Calculated properties

According to r²SCAN+rVV10, KCrBr3 (space group Pnma) has a largest atomic moment of 3.65 μB, a magnetisation of 0.34 T, a size of the spin polarisation at Fermi level of 100 % and a lead of parallel spins over the best other order of 38 meV per magnetic atom.